Simulation summary

When a surface Zr atom (bonded to 6 O, and to N of the adsorbate; 1.0 Å below the adsorbate-free surface's top heavy atom) beside the adsorbed product of the step O-H* + Hf(NMe2)4 → O-Hf(NMe2)3* + HNMe2 on ZrO<sub>2</sub>(001) (monoclinic, hydroxylated, bridging OH at 7.5 nm⁻²) (adsorbate coverage of 0.93 per nm²) is calculated with PBEsol ΔSCF on r2SCAN+rVV10 geometries (remark: its lab check passed, but had no case like this; its calibration, in a metal, may not carry over; the product may have lower forms; less sure for a transition metal in a compound), the binding energy E<sub>b</sub> of the zirconium 3d5/2 level with respect to the vacuum level of the surface without adsorbates (calibrated to one measured line) is 186.09 eV.